Simulation summary

We ran r2SCAN on D022 VPd$_3$ (+2% equibiaxial strain in (001)) and found that its lowest q = 0 optical phonon frequency ν$_{opt}$ (minus sign if imaginary) is 140.8 cm⁻¹.
We ran r2SCAN on LuScTe$_2$BrCl (space group Pmm2) (remark: doubtful: it includes the strain energy of another functional's geometry) and found that its E$_f$ is -1.83 eV per atom.
We ran HSE12s on LuIn2Al (space group P4/mmm) and found that its volume is 22.3 Å³ per atom.
We ran r2SCAN+rVV10 on NiRe2O8 (space group P-3m1) (+3% biaxial strain in the (0001) plane, other dimensions held) and found that its lowest q = 0 optical phonon frequency ν$_{opt}$ (minus sign if imaginary) is 34.79 cm⁻¹.
We ran PBEsol on LaZnGa intermetallic (space group P4/nmm) and found that its E$_f$ is -0.43 eV per atom.
When Cd3Zn2Te5 (space group Imm2) is calculated with PBEsol (remark: doubtful), the orientationally averaged electronic relative permittivity ε$_r$,∞ is 9.116, the lattice thermal conductivity at 300 K, averaged over x, y and z is 4.401 W m⁻¹ K⁻¹, the average κ$_L$ at 300 K (isotopically pure) is 4.462 W m⁻¹ K⁻¹ and the n$_∞$ (orientational average) is 3.019.
When Sr2SiO4 (space group I4/mmm) is calculated with PBEsol, the elastic Debye temperature θ$_D$ is 576.4 K.
We ran BEEF-vdW on Ge4S7O (space group Cm) and found that its harmonic average of the effective mass of holes over crystal directions is 0.575 m_0.
We ran PET-OMat-S (machine-learned potential) on Ru$_2$IrNi$_2$Al$_5$ intermetallic (space group P4mm) and found that its bulk modulus is 185 GPa.
We ran PBEsol on BaScSn intermetallic (space group P4/nmm) and found that its lowest q = 0 optical phonon frequency ν$_{opt}$ (minus sign if imaginary) is 68.75 cm⁻¹, its phonon-limited in-plane resistivity ρ$_{ab}$ at 300 K is 94.85 uOhm cm, its c-axis ρ$_e$-ph at 300 K is 68.11 uOhm cm, its electron-phonon mass enhancement parameter λ is 0.388 and its electron mean free path at 300 K is 2.844 nm.
We ran HSE06 on the barium hafnium sulfide Ba$_2$HfS$_4$ (space group I4/mmm) (-2.25% equibiaxial strain in (001)) and found that its theoretical minimum direct band gap is 1.450 eV.
We ran HISS on ordered Ge$_{0.8}$Si$_{0.2}$ (space group I4/mmm) and found that its N(E) within ~0.2 eV of E$_F$ is 0.279 states/eV per atom.